Computed values

PBEsol predicts that YScO₂H₂ in #115 has an elastic constant C13 of 82.49 GPa, an elastic constant C33 of 276.1 GPa, an elastic constant C44 of 72.24 GPa, a Poisson's ratio (Hill average) of 0.265, a longitudinal speed of sound in a polycrystal of 7.647 km/s and a transverse speed of sound in a polycrystal of 4.327 km/s.
HSEsol gives Sc₂ZnAl in #123 an elastic constant C13 of 69.99 GPa, an elastic constant C33 of 118.7 GPa, an elastic constant C44 of 96.90 GPa, a Poisson's ratio (Hill average) of 0.227, a longitudinal speed of sound in a polycrystal of 6.281 km/s and a transverse speed of sound in a polycrystal of 3.732 km/s.
PBEsol gives MgHg₂Zn₃S₆ in #156 an elastic constant C13 of 46.35 GPa, an elastic constant C33 of 123.5 GPa, an elastic constant C44 of 18.73 GPa, a Poisson's ratio (Hill average) of 0.349, a longitudinal speed of sound in a polycrystal of 4.302 km/s and a transverse speed of sound in a polycrystal of 2.074 km/s.
PBEsol gives Li2BeSnSe4 in I-4 an elastic constant C13 of 33.87 GPa, an elastic constant C33 of 52.61 GPa, an elastic constant C44 of 26.60 GPa, a Poisson's ratio (Hill average) of 0.304, a longitudinal speed of sound in a polycrystal of 3.829 km/s and a transverse speed of sound in a polycrystal of 2.032 km/s.
r2SCAN predicts that Sc3Zr in P4/mmm has an elastic constant C13 of 51.80 GPa, an elastic constant C33 of 81.62 GPa, an elastic constant C44 of 44.15 GPa, a Poisson's ratio (Hill average) of 0.306, a longitudinal speed of sound in a polycrystal of 5.017 km/s and a transverse speed of sound in a polycrystal of 2.653 km/s.
PBEsol gives YHfP2 in R-3m an elastic constant C13 of 86.29 GPa, an elastic constant C33 of 191.6 GPa, an elastic constant C44 of 105.6 GPa, a Drude plasma energy (mean over directions) of 5.247 eV, a Drude plasma energy (in the basal plane) of 5.292 eV and a Drude plasma energy (along c) of 5.156 eV.
HSE06 gives YTl₂InCl₆ in #146 an elastic constant C13 of 11.62 GPa, an elastic constant C33 of 13.54 GPa, an elastic constant C44 of 5.35 GPa, a Poisson's ratio (Hill average) of 0.377, a longitudinal speed of sound in a polycrystal of 2.249 km/s and a transverse speed of sound in a polycrystal of 0.999 km/s.
PBEsol gives C11b Ti₂Pd an elastic constant C13 of 128.3 GPa, an elastic constant C33 of 192.8 GPa, an elastic constant C44 of 92.92 GPa, a Poisson's ratio (Hill average) of 0.308, a longitudinal speed of sound in a polycrystal of 5.851 km/s and a transverse speed of sound in a polycrystal of 3.081 km/s.
PBEsol gives HfSnSi₂O₈ in #119 an elastic constant C13 of 147.3 GPa, an elastic constant C33 of 458.8 GPa, an elastic constant C44 of 97.33 GPa, a Poisson's ratio (Hill average) of 0.300, a longitudinal speed of sound in a polycrystal of 7.457 km/s and a transverse speed of sound in a polycrystal of 3.982 km/s.
PBEsol predicts that Cd₃Zn₂S₃Se₂ in #160 has an elastic constant C13 of 43.08 GPa, an elastic constant C33 of 107.4 GPa, an elastic constant C44 of 17.86 GPa, a Poisson's ratio (Hill average) of 0.350, a longitudinal speed of sound in a polycrystal of 4.245 km/s and a transverse speed of sound in a polycrystal of 2.040 km/s.
LDA predicts that Sc₂SbSe in #123 has an elastic constant C13 of 22.80 GPa, an elastic constant C33 of 213.9 GPa, an elastic constant C44 of 32.11 GPa, a Poisson's ratio (Hill average) of 0.259, a longitudinal speed of sound in a polycrystal of 5.175 km/s and a transverse speed of sound in a polycrystal of 2.953 km/s.
PBEsol gives Cd4Zn2SSe5 in P3m1 an elastic constant C13 of 39.84 GPa, an elastic constant C33 of 101.7 GPa, an elastic constant C44 of 14.82 GPa, a Poisson's ratio (Hill average) of 0.356, a longitudinal speed of sound in a polycrystal of 3.834 km/s and a transverse speed of sound in a polycrystal of 1.812 km/s.
HSE06 gives LaAuGe₂ in #166 an elastic constant C13 of 65.55 GPa, an elastic constant C33 of 106.3 GPa, an elastic constant C44 of 33.56 GPa, a Poisson's ratio (Hill average) of 0.346, a longitudinal speed of sound in a polycrystal of 3.760 km/s and a transverse speed of sound in a polycrystal of 1.823 km/s.
PBEsol gives Rh₂PtIn in #139 an elastic constant C13 of 189.1 GPa, an elastic constant C33 of 298.6 GPa, an elastic constant C44 of 111.9 GPa, a Drude plasma energy (mean over directions) of 3.807 eV, a Drude plasma energy (in the basal plane) of 3.968 eV and a resistivity times mean free path, ρλ (mean over directions) of 9.621 10⁻¹⁶ Ω m².
SG4 predicts that AuGaS₂ in #166 has an elastic constant C13 of 56.03 GPa, an elastic constant C33 of 331.8 GPa, an elastic constant C44 of 8.09 GPa and a Poisson's ratio (Hill average) of 0.371.
GFN1-xTB (tight binding) gives SnC₅Si₂ in #82 an elastic constant C13 of 169.8 GPa, an elastic constant C33 of 395.7 GPa, an elastic constant C44 of 183.5 GPa, a Poisson's ratio (Hill average) of 0.245, a Vickers hardness (empirical estimate) of 22.45 GPa and a longitudinal speed of sound in a polycrystal of 9.517 km/s.